DFT results

Q: What does ωB97X-D3(BJ) give for the transition state of the gas-phase protolysis YCp3 + HCl → YCp2Cl + CpH (on the singlet potential energy surface)?
A: The Y-C distance (breaking bond) is 2.72 Å, the Y-C Mayer bond order (breaking bond) is 1.02, the H-Cl distance (breaking bond) is 1.48 Å, the H-Cl Mayer bond order (breaking bond) is 0.55, the Y-Cl distance (forming bond) is 2.79 Å and the Y-Cl Mayer bond order (forming bond) is 0.47.